We ran detailed balance with unit sticking on RPBE//rev-vdW-DF2 on Al(CH3)2F surface species on a RuAl(100) slab with aluminum termination (remark: the same calculation in rev-vdW-DF2 missed its lab check on binding energies) and found that its log10 k_des (s⁻¹) at 200 °C is 7.6, its log10 k_des (s⁻¹) at 300 °C is 9.5 and its log10 k_des (s⁻¹) at 400 °C is 10.8. We ran detailed balance with unit sticking on optB88-vdW//rev-vdW-DF2 on SiHCl3 adsorbed on Mo(110) (remark: the same calculation in rev-vdW-DF2 missed its lab check on binding energies; some starts fell apart, so it may be short-lived) and found that its log10 k_des (s⁻¹) at 200 °C is 9.8, its log10 k_des (s⁻¹) at 300 °C is 10.8 and its log10 k_des (s⁻¹) at 400 °C is 11.5. We ran detailed balance with unit sticking on optB88-vdW//rev-vdW-DF2 on RuO3 adsorbed on Ru(10-15) (remark: the same calculation in rev-vdW-DF2 missed its lab check on binding energies) and found that its log10 k_des (s⁻¹) at 200 °C is -48.1, its log10 k_des (s⁻¹) at 300 °C is -36.5 and its log10 k_des (s⁻¹) at 400 °C is -28.4. We ran detailed balance with unit sticking on optB88-vdW//rev-vdW-DF2 on CH3NCH2 adsorbed on Si-terminated ZrSi2(021) (axes c < a < b) (remark: the same calculation in rev-vdW-DF2 missed its lab check on binding energies) and found that its log10 k_des (s⁻¹) at 200 °C is 0.1, its log10 k_des (s⁻¹) at 300 °C is 3.3 and its log10 k_des (s⁻¹) at 400 °C is 5.4.